When PdSn$_{4}$(001) surface in Ccce (6.4 Å film) is calculated with DFT (PBEsol), the surface energy σ is 0.76 J m-2.